First-principles data

PBEsol predicts that neutral Pd_Ge in Zr3Pd4Ge2Si2 [C2/m] (33-atom cell) has an average DOS within approximately ±0.4 eV of the Fermi level of 0.452 states/eV per atom.

PBEsol predicts that Hf substituting for Zr in ZrNbN2 [P63mc] (12.5% Hf) (remark: doubtful: the cells may differ in a second way, such as a distortion that only some of them made, so their differences needn't come from the stated change) has an average DOS within approximately ±0.4 eV of the Fermi level of 0.388 states/eV per atom.

r²SCAN+rVV10 predicts that NbW3S5Te3 [P3m1] has an average DOS within approximately ±0.4 eV of the Fermi level of 0.273 states/eV per atom.

SOGGA predicts that Zr2TiVS8 [P2/m] has an average DOS within approximately ±0.4 eV of the Fermi level of 0.348 states/eV per atom, a spin polarization P close to the Fermi level of 63.99 % and a highest spin magnetic moment among all atomic sites of 1.056 Bohr magnetons.

PBEsol gives Sc3Pd12Sb [P4/mmm] an average DOS within approximately ±0.4 eV of the Fermi level of 0.544 states/eV per atom.

rev-vdW-DF2 gives Pt8Cu [I4/mmm] an average DOS within approximately ±0.4 eV of the Fermi level of 1.298 states/eV per atom.

HSE06 predicts that neutral Te_i in Y6Sb2As3Te [P-1] (36-atom cell) has an average DOS within approximately ±0.4 eV of the Fermi level of 0.195 states/eV per atom.

r2SCAN gives Ru2NiCu [P2/m] an average DOS within approximately ±0.4 eV of the Fermi level of 1.215 states/eV per atom.

r²SCAN+SOC predicts that a neutral La vacancy (15-fold site) in Mg3La4Co2 [P2/m] (36-atom cell) has an average DOS within approximately ±0.4 eV of the Fermi level of 0.843 states/eV per atom.

LDA gives neutral Zn_Pt in Pt2CuZn [P4/mmm] (32-atom cell) an average DOS within approximately ±0.4 eV of the Fermi level of 0.438 states/eV per atom.

PBEsol gives neutral V_As in B6N3P2As [P3m1] (48-atom cell) an average DOS within approximately ±0.4 eV of the Fermi level of 0.102 states/eV per atom.

PBEsol predicts that neutral Sn_Au in TiAu2Sn [P4/mmm] (32-atom cell) has an average DOS within approximately ±0.4 eV of the Fermi level of 0.627 states/eV per atom.

PBEsol gives neutral Nb_Ni in Nb6RhNi [Pm-3] (32-atom cell) an average DOS within approximately ±0.4 eV of the Fermi level of 0.964 states/eV per atom.

HSE12 predicts that Mn_Cr in TaCrGa [C2/m] (1 in 12) has an average DOS within approximately ±0.4 eV of the Fermi level of 0.330 states/eV per atom.

LDA predicts that Hf6Ta4Ga5Ge [Amm2] (far pair) has an average DOS within approximately ±0.4 eV of the Fermi level of 0.467 states/eV per atom.

r²SCAN+D3(BJ) predicts that TiNbTe [P4/nmm] has an average DOS within approximately ±0.4 eV of the Fermi level of 0.701 states/eV per atom.

PBEsol gives neutral V_Ge (6-fold site) in SrNiGe3 [I4mm] (25-atom cell) an average DOS within approximately ±0.4 eV of the Fermi level of 0.388 states/eV per atom.

r2SCAN predicts that Al_Cu in Cu2SiTe4 [P-42m] (1 in 8) has an average DOS within approximately ±0.4 eV of the Fermi level of 0.585 states/eV per atom.

r2SCAN predicts that In_Hf in Co2HfSi2 [I4/mmm] (1 in 5) has an average DOS within approximately ±0.4 eV of the Fermi level of 0.496 states/eV per atom.

MGGAC predicts that a neutral Pt vacancy in Pt2CuGa3 [R-3c] (24-atom cell) has an average DOS within approximately ±0.4 eV of the Fermi level of 0.365 states/eV per atom.

r2SCAN predicts that Ga substituting for Ge (site 1 of 8) in TaNb2MoGe8 [Pm] (1 in 16) has an average DOS within approximately ±0.4 eV of the Fermi level of 0.488 states/eV per atom.

PBEsol predicts that neutral Cu_Mn in CuMnSeTe [Cm] (32-atom cell) has an average DOS within approximately ±0.4 eV of the Fermi level of 0.560 states/eV per atom, a spin polarization P close to the Fermi level of 7.32 %, a total magnetic moment per cell of 3.928 Bohr magnetons and a highest spin magnetic moment among all atomic sites of 3.888 Bohr magnetons.

Measurements on NiFe2O4 (inverse spinel, Fd-3m) find an ordered moment of 4.73 μB (for Fe, octahedral B site, neutron diffraction). PBEsol gives inverse spinel NiFe2O4 [Imma] (remark: doubtful) an average DOS within approximately ±0.4 eV of the Fermi level of 0.556 states/eV per atom, a spin polarization P close to the Fermi level of -80.48 % and a highest spin magnetic moment among all atomic sites of 3.221 Bohr magnetons.

PBEsol predicts that neutral Al_N (site 1 of 2) in Ti5Al2N3 [R-3m] (40-atom cell) has an average DOS within approximately ±0.4 eV of the Fermi level of 0.450 states/eV per atom.